hybrid DFT (HSE06) gives hydrogen replacing fluorine in a sheet of uranyl fluoride (UO$_2$F$_2$) (1 in 14) (remark: doubtful: it includes the strain energy of another functional's geometry) a substitution energy of 4.56 eV.

DFT (PBEsol) gives antimony replacing tin in a sheet of tin selenide (SnSe) (1 in 18) a work function of 3.27 eV.